{"formula": "hexagonal WNbS2Se2", "sg": "P-6m2", "xc": "GFN1-xTB (tight binding)", "lowest optical phonon at the zone centre (negative if imaginary) [cm⁻¹]": 15.45}
{"formula": "orthorhombic Fe5Ga", "sg": "Cmmm", "case": "+1.6% biaxial (001) strain at constant perpendicular cell length", "xc": "r2SCAN", "density of states within about 0.2 eV of the Fermi level [states/eV per atom]": 0.503, "spin polarisation near the Fermi level [%]": -33.49, "largest spin moment on one atom [μB]": 2.867, "energy relative to the unstrained cell [meV/atom]": 6.335, "mean in-plane stress, positive in tension [GPa]": 5.171}